Simulation summary

Calculations on the nearest metal to an H on metal at interstitial H (charge -1) in amorphous In-Ga-Zn oxide (In:Ga:Zn = 5:1:3) with r2SCAN (remark: such values missed their lab check; a learned potential made the glass; some sites include a lasting rearrangement of the glass; most sites probably have a lower form) yield a size of the quadrupole coupling C_Q of ⁶⁷Zn (mean over 11 sites where that is Zn) of 18.0 MHz, a size of the quadrupole coupling C_Q of ⁶⁷Zn (lowest of 11 sites where that is Zn) of 8.2 MHz, a size of the quadrupole coupling C_Q of ⁶⁷Zn (highest of 11 sites where that is Zn) of 32.3 MHz, a scatter (1σ) of the size of the quadrupole coupling C_Q of ⁶⁷Zn (over 11 sites where that is Zn) of 6.7 MHz, a size of the quadrupole coupling C_Q of ⁶⁷Zn (mean over the 4 sites where it's bonded to 3 O and 1 H) of 16.1 MHz and a size of the quadrupole coupling C_Q of ⁶⁷Zn (mean over the 7 sites where it's bonded to 4 O and 1 H) of 19.0 MHz.
With r2SCAN on HSE06 geometries, we obtain for a substitutional Cd impurity at the Sn site in rutile tin dioxide (No. 136) (charge -1, spin 1/2, about C2h symmetry, nucleus: Sn with 6 O at 2.04 to 2.07 Å, 2.04 Å from the atom with the most spin, mean of 2 alike) a net spin on the atom (in its Voronoi cell) of -0.001 electrons.
With RPBE//r2SCAN+rVV10, we obtain for the reaction GeH3(g) + H* → GeH4(g) (abstraction by a radical) at a surface Ge atom on hydrogen-terminated Ge(001)-2×1 surface (2.56 nm² simulation cell) (remark: not checked against measurements) an adsorption energy before reaction (negative if bound) of 0.13 eV, a reaction energy (from the separated reactants to the separated products) of -0.65 eV, a reaction energy (from the separated reactants to the adsorbed products, before desorption) of -0.47 eV and a desorption energy of the gaseous product of -0.18 eV.
Calculations on an ordered monolayer of the amine C18H39N (R-NH2 → RNH2*, R = octadecyl) on clean Al(111) with r2SCAN+rVV10 on rev-vdW-DF2 geometries (remark: this kind of calculation missed its lab check) yield a packing density with the lowest energy per molecule (out of 3.63, 4.15 and 4.84) of 3.63 molecules/nm².